Q: What does PBEsol ΔSCF on r²SCAN+rVV10 geometries give for a Hf atom (in Cl3HfMgO; bonded to O and 3 Cl) of the adsorbed product of the step Mg-O-H* + HfCl4 → Mg-O-HfCl3* + HCl (earlier: MgCp2 binds at O-H and loses Cp as CpH, then H2O replaces the grafted group's Cp with OH, releasing CpH) on low-cristobalite SiO2 (101) facet terminated by single silanols at 4.9/nm² (at a coverage of 0.61/nm²) (remark: its lab check passed, but had no case like this; its calibration, in a metal, may not carry over; the product may have lower forms; less sure for a transition metal in a compound)?
A: The Hf 4f7/2 core-electron binding energy (CEBE) from the adsorbate-free substrate's vacuum level on a scale anchored to one measured line is 22.23 eV.

Task: estimate the PBEsol ΔSCF on r²SCAN+rVV10 geometries result for a surface Hf atom (bonded to 6 O, and to N of the adsorbate; 1.5 Å below the adsorbate-free surface's top heavy atom) beside intact adsorbed SiH(NMe2)3 on hydroxylated m-HfO2(-111) with terminal and bridging OH coverages of 2.3 and 2.3 nm⁻² (at a coverage of 0.76/nm²) (remark: its lab check passed, but had no case like this; its calibration, in a metal, may not carry over; less sure for a transition metal in a compound).
Answer: Hf 4f7/2 core-electron binding energy (CEBE) from the adsorbate-free substrate's vacuum level on a scale anchored to one measured line 21.14 eV

Task: estimate the r²SCAN ΔSCF on r²SCAN+rVV10 geometries result for a Hf atom (in C4H12HfO4; bonded to 4 O, and to F of the surface) of reacted Hf(OMe)4 (turned into C4H12FHfO4 (with F from the slab, on Si)) on β-Si3N4(0001) with 6.0 F and 6.0 NH per nm² (at a coverage of 0.67/nm²) (remark: its lab check passed, but had no case like this; its calibration, in a metal, may not carry over; other products may be lower; less sure for a transition metal in a compound).
Answer: Hf 4f7/2 core-electron binding energy (CEBE) from the adsorbate-free substrate's vacuum level on a scale anchored to one measured line 21.41 eV

Q: What does PBEsol ΔSCF on r²SCAN+rVV10 geometries give for a Hf atom (in C13H17HfO; bonded to O and 10 C, and to Si of the surface) of the adsorbed product of the step Si-H* + Hf(MeCp)2Me(OMe) → Si-Hf(MeCp)2(OMe)* + CH4 on Si(100)-(2×1), with one H on each dimer atom (coverage 0.85 per nm²) (remark: its lab check passed, but had no case like this; its calibration, in a metal, may not carry over; the product may have lower forms; less sure for a transition metal in a compound)?
A: The Hf 4f7/2 core-electron binding energy (CEBE) from the adsorbate-free substrate's vacuum level on a scale anchored to one measured line is 20.25 eV.

Q: What does HSE06 ΔSCF on r²SCAN+rVV10 geometries give for a Hf atom (in Cl3Hf; bonded to 3 Cl, and to 2 O of the surface) of the adsorbed product of the step HfCl4 → HfCl3* + Cl* on clean bixbyite In2O3(111) surface (at a coverage of 0.56/nm²) (remark: its lab check passed, but had no case like this; its calibration, in a metal, may not carry over; the product may have lower forms; less sure for a transition metal in a compound)?
A: The Hf 4f7/2 core-electron binding energy (CEBE) from the adsorbate-free substrate's vacuum level on a scale anchored to one measured line is 21.61 eV.

Task: estimate the PBEsol ΔSCF on r²SCAN+rVV10 geometries result for a Hf atom (in C6H18HfN3; bonded to 3 N, and to O of the surface) of the adsorbed product of the step O-H* + Hf(NMe2)4 → O-Hf(NMe2)3* + HNMe2 on TiN(111) with a complete O monolayer at the would-be N positions and 1/3 ML of H bound to O (at a coverage of 1.08/nm²) (remark: its lab check passed, but had no case like this; an idealized termination; its calibration, in a metal, may not carry over; the product may have lower forms; the hole is probably overscreened in this small cell; less sure for a transition metal in a compound).
Answer: binding energy of the Hf 4f7/2 photoemission line (zero at the Fermi level, calibrated using one measured line) 15.73 eV

Q: What does HSE06 ΔSCF on r²SCAN+rVV10 geometries give for a Hf atom (bonded to 4 Cl, and to O of the surface) of intact adsorbed HfCl4 on pristine MgO (100) facet (at a coverage of 0.71/nm²) (remark: its lab check passed, but had no case like this; its calibration, in a metal, may not carry over; a bond of the surface opens; less sure, as electrons probably drifted into a level that the hole pulls down; less sure for a transition metal in a compound)?
A: The Hf 4f7/2 core-electron binding energy (CEBE) from the adsorbate-free substrate's vacuum level on a scale anchored to one measured line is 21.79 eV.

Task: estimate the r²SCAN ΔSCF on r²SCAN+rVV10 geometries result for a Hf atom (in Cl3Hf; bonded to 3 Cl, and to 3 N of the surface) of the adsorbed product of the step N-H* + HfCl4 → N-HfCl3* + HCl on θ-TaN(0001), with a full layer of NH in the places of the next N (at a coverage of 1.12/nm²) (remark: its lab check passed, but had no case like this; an idealized termination; the slab is probably too thin, so it may be 0.4 eV off; its calibration, in a metal, may not carry over; the product may have lower forms; less sure for a transition metal in a compound).
Answer: binding energy of the Hf 4f7/2 photoemission line (zero at the Fermi level, calibrated using one measured line) 15.63 eV

Q: What does PBEsol ΔSCF on r²SCAN+rVV10 geometries give for a Hf atom (in Cl3Hf; bonded to 3 Cl, and to Si of the surface) of the adsorbed product of the step Si-H* + HfCl4 → Si-HfCl3* + HCl on hydrogen-terminated 4H-SiC(0001) with a single Si–H bond on every outermost Si atom (at a coverage of 1.02/nm²) (remark: its lab check passed, but had no case like this; its calibration, in a metal, may not carry over; the product may have lower forms; less sure for a transition metal in a compound)?
A: The Hf 4f7/2 core-electron binding energy (CEBE) from the adsorbate-free substrate's vacuum level on a scale anchored to one measured line is 21.95 eV.

Q: What does r²SCAN ΔSCF on r²SCAN+rVV10 geometries give for a Hf atom (in Cl2Hf; bonded to 2 Cl, and to 4 O of the surface) of the adsorbed product of the step HfCl3* → HfCl2* + Cl* (earlier: HfCl4 dissociates at its bond to Cl) on pristine wurtzite ZnO(10-10) (at a coverage of 0.75/nm²) (remark: its lab check passed, but had no case like this; its calibration, in a metal, may not carry over; the product may have lower forms; less sure for a transition metal in a compound)?
A: The Hf 4f7/2 core-electron binding energy (CEBE) from the adsorbate-free substrate's vacuum level on a scale anchored to one measured line is 21.90 eV.

Q: What does HSE06 ΔSCF on r²SCAN+rVV10 geometries give for a Hf atom (bonded to 4 N) of gaseous tetrakis(dimethylamido)hafnium (Hf(NMe2)4) (single molecule in vacuum) (remark: its lab check passed, but lacked some of these elements; its calibration, in a metal, may not carry over; less sure for a transition metal in a compound)?
A: The Hf 4f7/2 BE (vs. E_vac, one-point calibration to experiment) is 20.19 eV.

Q: What does PBEsol ΔSCF on r²SCAN+rVV10 geometries give for a Hf atom (in C6H18HfN3; bonded to 3 N, and to 2 S of the surface) of the adsorbed product of the step S-H* + Hf(NMe2)4 → S-Hf(NMe2)3* + HNMe2 on zinc-blende ZnS(110), with one H2S for each top Zn, a third of them split into SH and H (coverage 0.82 per nm²) (remark: its lab check passed, but had no case like this; the surface is metastable, as it has a lower form; its calibration, in a metal, may not carry over; the product may have lower forms; less sure for a transition metal in a compound)?
A: The Hf 4f7/2 core-electron binding energy (CEBE) from the adsorbate-free substrate's vacuum level on a scale anchored to one measured line is 19.72 eV.

Q: What does PBEsol ΔSCF on r²SCAN+rVV10 geometries give for a Hf atom (in HfI3; bonded to 3 I, and to 3 O of the surface) of the adsorbed product of the step O-H* + HfI4 → O-HfI3* + HI on α-Al2O3 (0001) (hydroxylated, bridging OH: 15.3 nm⁻²) (at a coverage of 0.73/nm²) (remark: its lab check passed, but had no case like this; its calibration, in a metal, may not carry over; the product may have lower forms; less sure for a transition metal in a compound)?
A: The Hf 4f7/2 core-electron binding energy (CEBE) from the adsorbate-free substrate's vacuum level on a scale anchored to one measured line is 20.48 eV.

Q: What does PBEsol ΔSCF on r²SCAN+rVV10 geometries give for a Hf atom (in C6H18HfN3; bonded to 3 N, and to 2 N of the surface) of the adsorbed product of the step N-H* + Hf(NMe2)4 → N-Hf(NMe2)3* + HNMe2 on NH2/H-terminated AlN(10-10) (one NH2 on each top-layer Al, one H on each top-layer N) (at a coverage of 1.08/nm²) (remark: its lab check passed, but had no case like this; its calibration, in a metal, may not carry over; the product may have lower forms; less sure for a transition metal in a compound)?
A: The Hf 4f7/2 core-electron binding energy (CEBE) from the adsorbate-free substrate's vacuum level on a scale anchored to one measured line is 18.70 eV.